With DFT (PBEsol), we obtain for Ta3Ti2V2C7 (space group R-3m) an enthalpy of formation of -0.71 eV per atom.
With DFT-LDA, we obtain for Sn4C3Ge (space group P3m1) a near-Fermi-level density of states (DOS, window half-width ≈ 0.2 eV) of 0.264 states/eV per atom.
With DFT (PBEsol), we obtain for Sr2Mg3As2O2 (space group I4/mmm) a Voigt–Reuss–Hill shear modulus of 48.99 GPa, a Hill Young's modulus EH of 117.6 GPa, a c11 of 147.1 GPa, a c12 of 51.93 GPa and a c13 of 27.97 GPa.
With r2SCAN meta-GGA, we obtain for B2 MgAg (space group Pm-3m) a near-Fermi-level density of states (DOS, window half-width ≈ 0.2 eV) of 0.275 states/eV per atom, a mean Fermi velocity ⟨vF⟩ of 13.38 10⁵ m/s, a Voigt–Reuss–Hill shear modulus of 31.74 GPa, a Hill Young's modulus EH of 82.92 GPa, a c11 of 89.65 GPa and a c12 of 62.19 GPa. When it is measured, the C11 is 85.35 GPa (beta', single crystal, 200 K) and the C12 is 59.3 GPa (beta', single crystal, 77 K).
Calculations on YBaCuMnO5 (space group P4mm) with DFT (PBE) (remark: doubtful: it includes the strain energy of another functional's geometry) yield an enthalpy of formation of -2.17 eV per atom.
With r2SCAN meta-GGA, we obtain for Ta2Nb2CN3 (space group I4/mmm) ((001)-plane biaxial strain: +1.5%) a lattice constant a of 4.488 Å, a lattice constant c of 8.812 Å, a crystal density of 11.26 g/cm³, an average nearest-neighbor distance of 2.186 Å, a minimum first-shell distance around Nb of 2.145 Å and a longest Nb–neighbour distance in the first coordination sphere of 2.261 Å.
Calculations on stannite-type Cu2ZnGeTe4 ((001)-plane biaxial strain: +0.5%) with r2SCAN meta-GGA yield a lattice constant a of 6.056 Å, a lattice constant c of 11.92 Å, a crystal density of 5.894 g/cm³, an average nearest-neighbor distance of 2.583 Å, a minimum first-shell distance around Zn of 2.673 Å and a longest Zn–neighbour distance in the first coordination sphere of 2.673 Å. Experimentally, unstrained Cu2ZnGeTe4 (I-42m) has a = 5.999 Å (reported as stannite, Cu/Zn disorder likely, X-ray diffraction). Experimentally, unstrained Cu2ZnGeTe4 (stannite, I-42m) has a density of 6.067 g/cm³ (300 K, X-ray).
Calculations on VMo3C2 (space group Pc) with DFT (PBEsol) yield an enthalpy of formation of -0.31 eV per atom.